## rhombohedral LaAlO3 (space group R-3c)
DFT (r2SCAN) results
binding energy of a hydrogen-like donor: 21.54 meV
orbital radius of a hydrogen-like donor: 12.2 Å
static permittivity that screens a point charge: 26.9

## ordered CdTe0.25Se0.75 (space group Pmm2)
r2SCAN+rVV10 results
binding energy of a hydrogen-like donor: 12.3 meV
orbital radius of a hydrogen-like donor: 57.4 Å
static permittivity that screens a point charge: 10.2

## ordered Cd0.2Zn0.8Se (space group I-4m2)
r2SCAN+rVV10 results
binding energy of a hydrogen-like donor: 18.9 meV
orbital radius of a hydrogen-like donor: 39.9 Å
static permittivity that screens a point charge: 9.5

## 2H-zinc sulfide
DFT (r2SCAN) results
binding energy of a hydrogen-like donor: 41.6 meV
orbital radius of a hydrogen-like donor: 20.5 Å
static permittivity that screens a point charge: 8.4

## TiSnO4 (space group P-421m)
DFT (r2SCAN) results
binding energy of a hydrogen-like donor: 7.6 meV
orbital radius of a hydrogen-like donor: 14.2 Å
static permittivity that screens a point charge: 68.3

## InSiSe3 (space group P-31m)
DFT (r2SCAN) results
binding energy of a hydrogen-like donor: 19.7 meV
orbital radius of a hydrogen-like donor: 32.3 Å
static permittivity that screens a point charge: 11.5

## CdIn2SnP4 (space group I-42m)
DFT (r2SCAN) results
binding energy of a hydrogen-like donor: 6.0 meV
orbital radius of a hydrogen-like donor: 91.5 Å
static permittivity that screens a point charge: 13.0

## ordered ZnSe0.8S0.2 (space group I-4)
DFT (r2SCAN) results
binding energy of a hydrogen-like donor: 23.2 meV
orbital radius of a hydrogen-like donor: 33.4 Å
static permittivity that screens a point charge: 9.3

## cadmium germanium phosphide chalcopyrite
DFT (r2SCAN) results
binding energy of a hydrogen-like donor: 8.3 meV
orbital radius of a hydrogen-like donor: 65.6 Å
static permittivity that screens a point charge: 13.2

## defect chalcopyrite zinc aluminum selenide
r2SCAN+rVV10 results
binding energy of a hydrogen-like donor: 51.8 meV
orbital radius of a hydrogen-like donor: 16.6 Å
static permittivity that screens a point charge: 8.3

## LiInS2 (lithium thioindate) (space group Pna21)
DFT (r2SCAN) results
binding energy of a hydrogen-like donor: 93.7 meV
orbital radius of a hydrogen-like donor: 10.3 Å
static permittivity that screens a point charge: 7.5

## AgIn4AlSe8 (space group P2)
r2SCAN+rVV10 results
binding energy of a hydrogen-like donor: 19.3 meV
orbital radius of a hydrogen-like donor: 35.3 Å
static permittivity that screens a point charge: 10.6

## ordered Cd0.8Zn0.2Se (space group R3m)
DFT (r2SCAN) results
binding energy of a hydrogen-like donor: 13.8 meV
orbital radius of a hydrogen-like donor: 51.2 Å
static permittivity that screens a point charge: 10.2

## ZnAl2GeN4 (space group Pmn21)
DFT (r2SCAN) results
binding energy of a hydrogen-like donor: 50.6 meV
orbital radius of a hydrogen-like donor: 15.8 Å
static permittivity that screens a point charge: 9.0

## ordered Mg0.5Hg0.5Te (space group P-4m2)
r2SCAN+rVV10 results
binding energy of a hydrogen-like donor: 8.5 meV
orbital radius of a hydrogen-like donor: 63.3 Å
static permittivity that screens a point charge: 13.4

## CaLaAlO4 (space group I4mm)
DFT (r2SCAN) results
binding energy of a hydrogen-like donor: 32.4 meV
orbital radius of a hydrogen-like donor: 10.3 Å
static permittivity that screens a point charge: 21.2

## Cu2ZnSiSe2S2 (space group C2)
DFT (r2SCAN) results
binding energy of a hydrogen-like donor: 27.5 meV
orbital radius of a hydrogen-like donor: 26.6 Å
static permittivity that screens a point charge: 9.8

## wurtz-stannite Ag2HgGeS4 (space group Pmn21)
DFT (r2SCAN) results
binding energy of a hydrogen-like donor: 10.3 meV
orbital radius of a hydrogen-like donor: 51.9 Å
static permittivity that screens a point charge: 13.6

## Ba2AuScO4 (space group P4/mmm)
DFT (r2SCAN) results
binding energy of a hydrogen-like donor: 89.0 meV
orbital radius of a hydrogen-like donor: 4.6 Å
static permittivity that screens a point charge: 18.8

## Ra3Sc2O6 (space group I4/mmm)
DFT (r2SCAN) results
binding energy of a hydrogen-like donor: 130.9 meV
orbital radius of a hydrogen-like donor: 3.2 Å
static permittivity that screens a point charge: 18.3

## Sc3InS6 (space group R3)
DFT (r2SCAN) results
binding energy of a hydrogen-like donor: 45.9 meV
orbital radius of a hydrogen-like donor: 7.2 Å
static permittivity that screens a point charge: 20.7

## Ga2Si2O7 (space group C2/m)
DFT (r2SCAN) results
binding energy of a hydrogen-like donor: 61.0 meV
orbital radius of a hydrogen-like donor: 10.5 Å
static permittivity that screens a point charge: 11.4

## NaAlTe2 (space group I4/mcm)
r2SCAN+rVV10 results
binding energy of a hydrogen-like donor: 24.8 meV
orbital radius of a hydrogen-like donor: 20.4 Å
static permittivity that screens a point charge: 14.3

## ordered Mg0.5Zn0.5Se (space group I-42d)
DFT (r2SCAN) results
binding energy of a hydrogen-like donor: 41.7 meV
orbital radius of a hydrogen-like donor: 21.7 Å
static permittivity that screens a point charge: 8.0